Ru2Si in Pnma, Si self-interstitial (Si_i) by r²SCAN + transition-state theory with r²SCAN vibrations (remark: this method missed its lab check on diffusion in compounds; a lower path may exist) => log10 of the defect diffusion coefficient along the b axis in cm²/s at 300 °C -9.5
polar orthorhombic (Pca21) Hf0.5Zr0.5O2 with Mg on 3.12% of the cation sites and compensating vacancies on 1.56% of the O sites, (111) film at +1% biaxial strain, one quasi-random Zr16Hf15MgO63 cell, lowest unconstrained path found for polarization reversal in 32 formula units by HSE06 on r²SCAN+rVV10 geometries (remark: not checked against measurements; the saddle is unconfirmed) => ferroelectric switching barrier 38.4 meV per formula unit